{"compound": "SiH2N(CH3)2* -> SiHN(CH3)2* + H* on PtSi(011) with Si termination, in the b < a < c setting", "method": "harmonic transition-state theory on r2SCAN+rVV10//rev-vdW-DF2", "remark": "the same calculation in rev-vdW-DF2 missed its lab check on barriers", "log10 of the forward rate constant in s⁻¹ (200 °C)": 3.1, "log10 of the forward rate constant in s⁻¹ (300 °C)": 4.9, "log10 of the forward rate constant in s⁻¹ (400 °C)": 6.2, "log10 of the backward rate constant in s⁻¹ (300 °C, per site at unit coverages)": 0.2}
{"compound": "diamond cubic Si", "space_group": "Fd-3m", "system": "Au on Si's site next to C on Si's site, charge -1, spin 1, about C3v symmetry, nucleus: Si with 4 Si at 2.36 Å, 6.22 Å from the atom with the most spin, mean of 3 alike", "method": "r2SCAN on HSE06 geometries", "net spin on the atom (in its Voronoi cell) [electrons]": 0.019}
{"compound": "PhSH adsorbed on hydroxylated α-Al2O3(0001), with 15.3 bridging OH per nm²", "system": "not dissociated, surface concentration 0.73E14 cm-2", "method": "rev-vdW-DF2//r2SCAN+rVV10", "remark": "not checked against measurements", "adsorption energy (negative if bound) [eV]": -0.70}
{"compound": "4H-silicon carbide", "space_group": "P63mc", "system": "W replacing Si, 4H polytype, charge +1, spin 1/2, on the quasi-cubic site of Si, about Cs symmetry, nucleus: Si with 4 C at 1.87 to 1.90 Å, 3.09 Å from the atom with the most spin", "method": "PBEsol on HSE06 geometries", "remark": "the isotropic part lacks core polarization", "isotropic ²⁹Si hyperfine coupling a [MHz]": -77.5, "axial ²⁹Si hyperfine coupling b (A∥ = a + 2b) [MHz]": -3.65}
{"compound": "alpha-tungsten", "system": "Y at a substitutional site", "method": "DFT-r2SCAN", "remark": "the same calculation in PBEsol missed its lab check", "relaxation volume [Å³]": 6.9, "slope of the formation energy with tensile biaxial strain in the (110) plane [meV/%]": -163, "slope of the formation energy with tensile strain under uniaxial stress along [100] [meV/%]": -64}
{"compound": "interstitial oxygen in a stack of amorphous SiO2 sandwiched between TaN(001) electrodes with 4.0 more O atoms per nm²", "system": "2.1 Å from the terminating plane of the electrode at interface 2, density per area 8.0×10¹³ cm⁻²", "method": "DFT-PBEsol", "remark": "one site in one model; only its sign was checked against measurements", "shift of the electron barrier (positive if the effective work function rises) [eV]": 0.19}
{"compound": "Ge(001)-(2×1)-H surface with the in-plane lattice strained −3.0% from its unstrained value", "system": "reaction H* + H* → H2(g) (recombinative desorption; both atoms leave one Ge atom) with both atoms from the first of two neighbouring top atoms that aren't dimerised (GeH-H and GeH-H), 2.41 nm² supercell", "method": "ωB97M-V//r2SCAN+rVV10 with a CCSD(T) cluster correction", "remark": "not checked against measurements", "reaction energy (to the separated products) [eV]": 1.09, "reaction energy (to the adsorbed products, before desorption) [eV]": 1.25}
{"compound": "gas-phase dissociative ionization e⁻ + BH3(thf) → BH2(thf) + H⁺ + 2 e⁻", "system": "thf: tetrahydrofuran", "method": "ωB97M-V//ωB97X-D3(BJ)", "remark": "not checked against measurements", "thermochemical threshold energy at 0 K [eV]": 17.82}
{"compound": "gas-phase electron-impact dissociative ionization Ga(OAc) + e⁻ → Ga⁺ + OAc + 2e⁻", "method": "r2SCAN-D4//ωB97X-D3(BJ)", "remark": "not checked against measurements", "thermochemical threshold energy at 0 K [eV]": 10.58}
{"compound": "MgCu2 Laves phase", "system": "orientation-averaged, single crystal, diffuse surface scattering (p = 0)", "method": "PBEsol + a Boltzmann size-effect model", "remark": "not checked against measurements; its bulk resistivity comes from a calculation that missed its lab check", "square-wire resistivity at 295 K (5 nm wide) [μΩ cm]": 20.6, "square-wire resistivity at 295 K (10 nm wide) [μΩ cm]": 12.5, "square-wire resistivity at 295 K (20 nm wide) [μΩ cm]": 8.41, "square-wire resistivity at 295 K (50 nm wide) [μΩ cm]": 5.91}
{"compound": "perovskite SrTiO3 with 1 Zr for Ti in 4 formula units", "system": "(110) film at +2% biaxial strain, space group P1, pseudocubic axes a ≤ b", "method": "DFT-PBEsol", "remark": "the same calculation in r2SCAN+rVV10 missed its lab check; for one orientation of the dopants; the cell is polar, so this may be a frozen ferroelectric's response; r2SCAN+rVV10 missed a lab check of how strain shifts anatase's soft mode; omits the quantum motion that keeps real SrTiO3 non-polar", "soft-mode frequency along a [cm-1]": 38, "soft-mode frequency along b [cm-1]": 116, "soft-mode frequency along c [cm-1]": 58, "soft-mode share of the ionic permittivity along a": 0.37, "soft-mode share of the ionic permittivity along b": 0.11, "soft-mode share of the ionic permittivity along c": 0.10}
{"compound": "atomic Co adsorbed on Co/Si-terminated CoSi(100) precovered with 9.4 SiCl per nm²", "system": "supercell area of 1.17 nm²", "method": "rev-vdW-DF2", "remark": "this method missed its lab check on clean surfaces", "formation energy (against Co(s)) [eV]": -0.56, "change in adsorption energy from the clean surface (positive if weaker) [eV]": -1.68}
{"compound": "gas-phase dissociative electron attachment e⁻ + Sn(allyl)Me3 → SnMe3⁻ + allyl", "method": "B2GP-PLYP-D3(BJ)//ωB97X-D3(BJ)", "remark": "not checked against measurements", "thermochemical threshold energy at 0 K [eV]": 0.80}
{"compound": "gas-phase dissociation Sn(OH)(dmap) → Sn(OH) + dmap", "system": "dmap: 1-dimethylamino-2-propoxo", "method": "PBE0-D3(BJ)//ωB97X-D3(BJ)", "remark": "not checked against measurements", "bond dissociation energy at 0 K [eV]": 3.94}
{"compound": "amorphous In-Ga-Zn oxide (In:Ga:Zn = 1:3:2)", "system": "O atom (bonded to 2 Ga and 1 Zn at 1.84 to 2.03 Å), defect-free, quenched sample 7", "method": "r2SCAN with semicore states", "remark": "such values missed their lab check; a learned potential made the glass", "quadrupole coupling C_Q of ¹⁷O [MHz]": 5.31}
{"compound": "Al(Me-amd)Cl* → Al(Me-amd)* + Cl* on the Al/Co-terminated CoAl(110) surface", "system": "Me-amd: N,N'-dimethylacetamidinate", "method": "rev-vdW-DF2", "remark": "this method missed its lab check", "activation barrier from the adsorbed reactant [eV]": 0.15}